bare Ru(0001), C atom (bonded to 2 H and 2 C; one of 2 alike) of intact adsorbed (benzene)(1,3-cyclohexadiene)ruthenium, coverage 0.99 per nm²; r2SCAN ΔSCF on r2SCAN+rVV10 geometries (remark: its lab check passed, but had no case like this; partly dissociated, with a bond stretched by over 18%; at best metastable, as a reacted form is lower; the hole is probably overscreened in this small cell; a charge-transfer final state, so the main line may lie higher); core-level C 1s binding energy (from the Fermi level, calibrated to one measured line) 284.91 eV